At the PBEsol level, Y₄Al₂O (I4/mmm) shows a lowest optical phonon at the zone centre (negative if imaginary) of 88.68 cm⁻¹.

According to HLE17, TaWS2Se2 (P3m1) (+1% biaxial strain in the (0001) plane) has a density of states within about 0.2 eV of the Fermi level of 0.495 states/eV per atom.

At the MACE-MPA-0 (machine-learned potential) level, Ta3TiVN5 (P3m1) (remark: without LO-TO splitting) shows a highest zone-center phonon frequency of 523 cm-1.

According to OFR2, Ti₄AuC₂S (P6̄m2) (using the V₄AuC₂S cell parameters) has a density of states within about 0.2 eV of the Fermi level of 0.612 states/eV per atom.

According to MACE-MPA-0 (machine-learned potential), LuZr2N3 (I4/mmm) (remark: without LO-TO splitting) has a highest zone-center phonon frequency of 474 cm-1.

At the evGW0@PBEsol level, ordered Al₂Se₁.₅S₁.₅ (Cm) shows a calculated band gap of 2.52 eV.

At the MACE-MPA-0 (machine-learned potential) level, Rb₂LiInBr₂Cl₄ (P1̄) shows a bulk modulus of 9 GPa.

At the MACE-MPA-0 (machine-learned potential) level, ZrTa₂NbSi₂ (Cm) (remark: without LO-TO splitting) shows a highest zone-center phonon frequency of 327 cm-1.

At the r2SCAN+rVV10 level, BiSbSeTe2 (P2/m) (+0.75% uniaxial strain along [010]) shows a volume of 32.1 Å³/atom.

According to PBEsol, ordered AlP₀.₇₅As₀.₂₅ (P3m1) (remark: without LO-TO splitting) has a highest zone-center phonon frequency of 451 cm-1.

At the MACE-MPA-0 (machine-learned potential) level, MgCd₂ZnS₄ (R3m) shows an elastic constant C44 of 15.00 GPa, a Poisson's ratio (Hill average) of 0.352, a longitudinal speed of sound in a polycrystal of 4.540 km/s, a transverse speed of sound in a polycrystal of 2.170 km/s and an elastic Debye temperature of 252.0 K.

According to TM, NaVTe3 (C2221) has a volume of 28.3 Å³/atom.

At the HSE06 level, NaNiTiS₄ (Cm) (at a pressure of 2.5 GPa) shows a volume of 18.3 Å³/atom.

At the PBEsol level, Nb₃VFe₄Sb₄ (P4̄3m) shows a mean electron effective mass of 0.40 m_e.

According to r2SCAN, Zr₂CuH₂ (I4/mmm) (using the Zr₂PdH₂ cell parameters) has a resistivity times mean free path, ρλ (along c) of 12.98 10⁻¹⁶ Ω m².

According to WC, Ta₂P₃ (P6̄m2) (using the Mo₂P₃ cell parameters) has a calculated band gap of 0.00 eV.

According to LDA, Ta₂RuN (P6̄m2) has a formation energy of -0.65 eV/atom.

At the PET-OMat-S (machine-learned potential) level, α-WO₃ (P4/nmm) ([001], [110] shear strain component = +3%) shows a lowest optical phonon at the zone centre (negative if imaginary) of -28.15 cm⁻¹.

According to MACE-MPA-0 (machine-learned potential), MgAu₂SiSSe₃ (Cm) (remark: without LO-TO splitting) has a highest zone-center phonon frequency of 378 cm-1.

At the LDA level, ordered Mg₀.₂Cd₀.₈S (I4̄m2) shows a volume of 23.5 Å³/atom.

According to r2SCAN, Y₂Sc₂InN₅ (R3m) has a lattice constant a of 3.332 Å, a lattice constant c of 40.32 Å, a density of 5.818 g/cm³ and a mean distance to the nearest neighbour of 2.328 Å.

According to HSE06, Rb₂TeBr₃Cl₃ (Cm) (remark: doubtful: it includes the strain energy of another functional's geometry) has an energy of mixing from Rb2TeBr6 and Rb2TeCl6 in the I4/m structure of 3.594 meV/atom.

At the LDA level, Ca2Pd3Si (R-3m) shows a density of states within about 0.2 eV of the Fermi level of 0.370 states/eV per atom.

According to PET-OMat-S (machine-learned potential), WAgPtNi (I-4m2) has a volume of 14.7 Å³/atom.